DFT results

Formula	System	Method	Remark	Result
Si(001)-(2×1) slab with the remaining surface sites passivated by hydrogen	band of the bend of SiH bonded to Ge and two Si (2 modes per cell) at the reacting site after the step SiH4(g) → SiH3* + H* (at the two atoms of one dimer (bare Si and bare Ge)), cell area 2.4 nm²	r²SCAN+rVV10	not checked against measurements; this method's intensities are noisy on Si and Ge, and weak ones by twofold or more; the product may have lower forms	IR intensity per cell with the field normal to the surface 0.5 km/mol
amorphous SiO2 with 4.1 OH per nm²	band of the rock of CH3 bonded to N (the 3rd highest in wavenumber of 3 such; 4 modes per cell) at the reacting site before the step O-H* + O-Hf(C5H5)(NMe2)2* → (O)2Hf(C5H5)(NMe2)* + HNMe2 (earlier: HfCp(NMe2)3 binds at O-H and loses NMe2 as HNMe2), 1.5 nm² cell	r²SCAN+rVV10	not checked against measurements; one small patch, and a learned potential made the glass	IR intensity per cell with the field normal to the surface 5.9 km/mol
β-Si3N4(0001) with 6.0 NH2/nm² and 6.0 NH/nm²	band of the antisymmetric Si-N stretch of NH bonded to two Si (mixed with the bend of NH bonded to two Si; one mode per cell) at the reacting site after the step N-H* + MoCl5 → N-MoCl4* + HCl, cell area 1.5 nm²	r²SCAN+rVV10	not checked against measurements; the product may have lower forms; less sure, as it couples to atoms that were held	IR intensity per cell with the field normal to the surface 0.6 km/mol
hydroxyl-terminated α-Al2O3(0001) (15.3 μ-OH/nm²)	band of the bend of CH bonded to two C (the 6th highest in wavenumber of 7 such; one mode per cell) at the reacting site after the step O-H* + Hf(MeCp)2Me(OMe) → O-Hf(MeCp)2(OMe)* + CH4, cell area 1.4 nm²	DFT-PBEsol	not checked against measurements; the product may have lower forms; rough, from few k-points	in-plane IR intensity per cell (x + y) 30 km/mol